Computed values

Q: What does r²SCAN give for Hf4AlGe [I422, #97]?
A: The CIELAB lightness L* is 73, the a* (CIELAB colour) is 2, the CIE b* is -1 and the C* value in CIELAB color space is 2.

Task: estimate the r²SCAN result for LiSr2B5O10 [P21/m].
Answer: average electron effective mass 0.65 mₑ